When Mg2Ca4Sr (space group Cmmm) is calculated with r²SCAN, the absorption of a small sphere in water (400 to 700 nm) is 65 μm²/μm³ and the absorption of a small sphere in water (700 to 1350 nm) is 4.3 μm²/μm³.

We ran r2SCAN+rVV10 on Bi2Sn5Y3 (space group Cmmm) and found that its absorption of a small sphere in water (400 to 700 nm) is 13 μm²/μm³ and its absorption of a small sphere in water (700 to 1350 nm) is 3.5 μm²/μm³.